First-principles data

r2SCAN gives KZr₄O₂N₃ [R3̄m] a density of 6.14 g/cm³, an energy above competing phases of 44 meV/atom, a cohesive energy of 6.62 eV/atom and a states at Fermi level of 0.24 per eV per atom.
vdW-DF-cx predicts that BaZnSi₃P₄ [P2₁/m] has a density of 3.28 g/cm³ and an energy above competing phases of 67 meV/atom.
r2SCAN predicts that Li4BaCa2Si2N6 [C2/m] has a density of 3.62 g/cm³, an energy above competing phases of 10 meV/atom and a cohesive energy of 4.47 eV/atom.
r2SCAN predicts that L12 TiPt3 [Pm-3m] has a density of 17.44 g/cm³, an energy above competing phases of -63 meV/atom, a cohesive energy of 6.33 eV/atom and a states at Fermi level of 0.25 per eV per atom.